Calculated properties

We ran HSE06 on Ni<sub>2</sub>Mo<sub>3</sub>O<sub>8</sub> [P6<sub>3</sub>mc] and found that its enthalpy of formation is -1.8 eV atom⁻¹.